orthorhombic PdTe2 (Pnma, no. 62) by hybrid DFT (HSE06) => electronic density of states near the Fermi level (within about 0.4 eV) 0.360 states/eV per atom